DFT results

crystal	space group	theory	remark	ΔE_f [eV atom⁻¹]
Pb3Zr2HfO9	P3m1	LDA	doubtful: it includes the strain energy of another functional's geometry	-2.88
CuInSiTe3Se	P1	HSE06	-	-0.34